1. PdRuNi2Ge2Si2 [No. 6], periodic 1/1 multilayer: DFT-PBE mean bond length at the Ru site for 5-fold coordination 2.468 Å, mean bond length at the Pd site for 5-fold coordination 2.526 Å